DFT-r2SCAN predicts that a neutral He interstitial in LiBa3Nb2O9 (P-3m1) (30-atom cell, from the pure elements) (remark: doubtful: the cells may differ in a second way, such as a distortion that only some of them made, so their differences needn't come from the stated change) has a formation enthalpy of -0.1 eV.
DFT-PBEsol gives Nb2Mo2CN3 (P2/m) an enthalpy of formation of -0.8 eV atom⁻¹.
r²SCAN+rVV10 gives a neutral V_Te center (site 1 of 3) in Ti2MnTe6 (P-3m1) (36-atom supercell, elemental reference states) a formation enthalpy of 1.0 eV.
DFT-PBEsol predicts that Pt6Ni5Si (Cmmm) has a magnetization M of 0.3 μ_B/atom.
DFT (LDA) predicts that the ScBi3Se6(010) surface (P21/m) (4.0 Å thick film) (remark: doubtful: it includes the strain energy of another functional's geometry) has a surface energy γ of 0.4 J m-2.
PET-OMAD-S (machine-learned potential) predicts that Ag2AsS3 (Imm2) has an average volume per atom of 22 Å³ per atom.
AM05 gives the In2TeS(110) surface (Pmn21) (12.5 Å thick film) a VBM depth below vacuum of 5.0 eV.
DFT (LDA) gives a neutral C vacancy in SnGe14C (P3m1) (64-atom cell, from the pure elements) (remark: doubtful: it includes the strain energy of another functional's geometry) a formation enthalpy of -3.2 eV.
DFT-r2SCAN predicts that the LaHfGe3(11-20) surface (P63/mmc) (12.8 Å thick film) has a ⟨dNN⟩ of 2.678 Å, a film thickness measured between the outermost atomic centers of 12.31 Å and a smallest interatomic separation of 2.489 Å.
DFT-r2SCAN predicts that a P_O center (next to 2 Ca, 1 La and 1 Nb) in Ca2LaNbO6 (R3) (on 1 of 18 sublattice sites) has a substitution energy E_sub of 6.3 eV.
r²SCAN+D3(BJ) gives a sheet of SnPt3S2Se6 (Pm) (2-layer-thick film) an energy of cleavage of 0.4 J m-2.
DFT-HSE06 gives the Sc4CP2(010) surface (Pbam) (10.3 Å thick film) a work function φ of 2.7 eV.
HSE06+D3(BJ) gives HfSnS3Se (P-1) a calculated width of the largest electronic gap close to EF of 1.222 eV and a calculated E_gap (HOMO-LUMO) of 1.222 eV.
PBEsol+DMFT predicts that Ti3VC3N (Cm) has a largest long-lived d-shell local moment in the paramagnetic state of 0.088 Bohr magnetons, a largest instantaneous d-shell magnetic moment of 1.729 Bohr magnetons and a quasiparticle mass enhancement of 1.133.
vdW-DF-cx gives a (001) film of NbV6Mo2 (~9 Å thick, indexed on the ordered crystal's axes, outermost V replaced by Ti) a work function φ of 2.7 eV.
GW (G0W0 from r²SCAN) gives CuIn4AlSe8 (P-42m) a calculated width of the largest electronic gap close to EF of 0.840 eV and a calculated E_gap (HOMO-LUMO) of 0.840 eV.
DFT-PBEsol gives the (010) surface of Sr3Al2Si2 (Immm) (4.8 Å film) a surface energy γ of 0.8 J m-2.
TASK predicts that Mg2MnCdS2Te2 (Cm) has a magnetization M of 0.6 μ_B/atom.
optB86b-vdW predicts that a sheet of VPO5 (P4/nmm) (1 layer) has a calculated Eg (direct) of 1.903 eV.
GAM gives Au6In2BiSb3 (Pm) (remark: doubtful: it includes the strain energy of another functional's geometry) an enthalpy of formation of 0.1 eV atom⁻¹.
N12 predicts that a Ge_In center in Mg2AuIn (P4/mmm) (on 1 of 8 sublattice sites) (remark: doubtful: it includes the strain energy of another functional's geometry) has a substitution energy E_sub of 0.2 eV.
DFT-HSE06 predicts that the SrAgBi(11-20) surface (R-3m) (7.5 Å thick film) has a calculated bandgap energy of 0.0 eV.
PBE0 gives ZnIn6GeN8 (Pm) a calculated width of the largest electronic gap close to EF of 1.507 eV and a calculated E_gap (HOMO-LUMO) of 1.507 eV.
DFT-PBEsol gives a neutral V_Mg center in Mg4RhGa (I4/mcm) (24-atom supercell) an electronic DOS in a window of about ±0.4 eV centered on the Fermi energy of 0.414 states/eV per atom.